Calculated properties

Au₅Ca₂Ge₂ (P4/mmm, #123) by r2SCAN => resistivity times mean free path along worst axis 17.8 ×10⁻¹⁶ Ω m²